Formula, Space group, System, Functional, Result
GeSb2Te4, "R3m, rhombohedral", "Ti_Sb defect (site 1 of 2), substitution level 1/8", r2SCAN+rVV10, a-axis lattice constant 4.206 Å; c-axis length 42.76 Å; ⟨d⟩ from the doped site to its 6 NNs 2.870 Å; relative variation of the volume per atom -1.062 %
Zn2SeTe, "P3m1, trigonal", "Sb_Zn defect (next to 1 Se and 3 Te), substitution level 1/18", r2SCAN, a-axis lattice constant 4.171 Å; c-axis length 6.980 Å; ⟨d⟩ from the doped site to its 4 NNs 2.909 Å; relative variation of the volume per atom 2.516 %
Pb2Ti3O8, "P-1, triclinic", "Sb_Pb defect, substitution level 1/4", HSE06, a-axis lattice constant 5.135 Å; length of lattice vector b 5.954 Å; c-axis length 7.165 Å; ⟨d⟩ from the doped site to its 3 NNs 1.978 Å; relative variation of the volume per atom 1.591 %
Zn2SnSe4, "P-42m, tetragonal", -, HSE06, a-axis lattice constant 5.703 Å; c-axis length 5.561 Å; mass density 5.191 g cm⁻³; average nearest-neighbor distance ⟨dNN⟩ 2.490 Å; avg. distance from Se to its 3 NNs 2.503 Å